Calculated properties

α-cristobalite SiO2(101) with 4.9 single silanols per nm², reaction Al-O-H* + SiMe3(NMe2) → Al-O-SiMe3* + HNMe2 (next cycle's ligand exchange; following O-H* + AlMe3 → O-AlMe2* + CH4 and then O-AlMe2* + H2O → O-AlMe(OH)* + CH4 and then O-AlMe(OH)* + H2O → O-Al(OH)2* + CH4; the grafted Al is bonded to one O and one OH of the surface), 1.63 nm² cell | r2SCAN+rVV10 (remark: the starting surface has a lower form) | ΔE_ZPE of reaction, separated products minus separated reactants 0.06 eV
pristine wurtzite ZnO(101̄0), etch step SF4(g) → F (on 2 Zn) + SF3 (on 1 O) (SF4 breaking its S-F bond), 1.34 nm² cell | r2SCAN+rVV10 | zero-point energy correction to the reaction energy relative to the separated reactants 0.00 eV
AlN(0001) with 3/4 ML F, relative to top-layer Al, etch step *AlF + HCl(g) → *AlF-Cl + H (on 1 N), where Cl is shared with Al (HCl splitting its H-Cl bond), at a site with one Al that starts bonded to F at 1.67, N at 1.91, N at 1.93 and N at 1.93 Å, 1.00 nm² cell | r2SCAN+rVV10 (remark: other bonds change too; the polar slab has an unscreened field; the product isn't quite the equation's) | zero-point energy correction to the reaction energy relative to the separated reactants 0.13 eV
otherwise uncovered germanium (001) surface with 2×1 periodicity, reaction CH2* → CH* + H* (decomposition of an adsorbed fragment; the group's H moves to a surface Ge atom that is two bonds from its site) bridging the two atoms of one dimer (Ge and Ge), 2.56 nm² cell | r2SCAN+rVV10 (remark: other bonds change too; the initial surface has a lower form; the surface rearranged as it relaxed) | zero-point correction to ΔE_rxn -0.11 eV
F-terminated Si(100)-(2×1) (one F per dimer atom), etch step (*Si)2(*SiF)SiF → the surface without it + SiF2(g) (SiF2 leaving, with its neighbour's F; biaxially strained by -2%), 1.14 nm² cell | r2SCAN+rVV10 (remark: for the first to leave a perfect terrace) | zero point correction to the reaction energy (separated products) -0.13 eV
(010) surface of fluorinated β-Ga₂O₃, 11.6 F atoms/nm², ligand transfer F* + SiH2Cl2 → Cl* + SiH2FCl, which hands Cl to a top Ga atom (originally bonded to 3 F and 2 O), 1.37 nm² cell | r2SCAN+rVV10 (remark: the ligand ends on another atom; the surface is metastable, as it has a lower form) | ZPE(separated products) − ZPE(separated reactants) 0.01 eV
bare In0.5Ga0.5As(110), etch step *InCl2 + Cl2(g) → *InCl2-Cl + Cl (on 1 As and 1 In), where Cl is shared with In (Cl2 splitting its Cl-Cl bond; once the site has reacted with 2 Cl2), 1.46 nm² cell | r2SCAN+rVV10 (remark: a surface atom is also pulled from its site; the alloy is an ordered stand-in; the reacting atom has left the lattice) | ZPE correction to the reaction energy (separated reactants → product) 0.01 eV
hydroxylated rutile SnO₂(110) with 4.7 terminal OH and 4.7 μ-OH per nm², reaction O-H* + Ga(NMe2)3 → O-Ga(NMe2)2* + HNMe2 (first ligand exchange), 1.29 nm² cell | r2SCAN+rVV10 (remark: sensitive to the slab's thickness) | ZPE contribution to the overall reaction energy, with reactants and products both at infinite separation 0.00 eV